Simulation summary

Sc2Pt4Ga3 (space group No. 12) was studied in r2SCAN meta-GGA, where its NN Pt–Ga separation equals 2.46 Å and its NN Sc–Pt separation equals 2.72 Å. Within r2SCAN meta-GGA, Ba3YbTa2O9 (space group No. 164) is found to have a NN Ta–O separation of 1.93 Å, a NN Yb–O separation of 2.25 Å and a NN Ba–O separation of 2.92 Å. PdAg2Zn4 (space group No. 10) was studied in r2SCAN meta-GGA, where its NN Pd–Zn separation equals 2.61 Å and its NN Ag–Zn separation equals 2.70 Å. Within r2SCAN+U, LiCuSbO4 (space group No. 74) is found to have a NN Sb–O separation of 1.98 Å, a NN Cu–O separation of 1.99 Å and a NN Li–O separation of 2.02 Å. Within r2SCAN+rVV10, Rb2Ni2USe4 (space group No. 2) is found to have a NN Ni–Se separation of 2.42 Å, a NN U–Se separation of 2.82 Å and a NN Rb–Se separation of 3.34 Å. RbSb(SO4)2 (space group R32) was studied in r2SCAN meta-GGA, where its NN S–O separation equals 1.45 Å, its NN Sb–O separation equals 2.30 Å and its NN Rb–O separation equals 3.01 Å. Cs2MgNiBr6 (space group No. 166) was studied in r2SCAN+U+rVV10, where its NN Ni–Br separation equals 2.58 Å, its NN Mg–Br separation equals 2.65 Å and its NN Cs–Br separation equals 3.75 Å. Within r2SCAN meta-GGA, K14ZnGe16 (space group No. 31) is found to have a first-neighbor distance r(Ge–Ge) of 2.48 Å, a NN Zn–Ge separation of 2.56 Å, a NN K–Ge separation of 3.30 Å and a NN K–Zn separation of 3.31 Å. Within r2SCAN meta-GGA, Ca2Ni6P5 (space group No. 139) is found to have a NN Ni–P separation of 2.25 Å and a NN Ca–P separation of 2.95 Å. Rb2ThPuS4 (space group No. 10) was studied in r2SCAN+rVV10, where its NN Th–S separation equals 2.79 Å, its NN Pu–S separation equals 2.87 Å and its NN Rb–S separation equals 3.29 Å. Within r2SCAN meta-GGA, Pd6Si (space group Cmcm) is found to have a NN Pd–Si separation of 2.41 Å. Within r2SCAN meta-GGA, La2CuZn16 (space group No. 160) is found to have a first-neighbor distance r(Zn–Zn) of 2.56 Å, a NN Cu–Zn separation of 2.57 Å, a NN La–Cu separation of 3.15 Å and a NN La–Zn separation of 3.18 Å.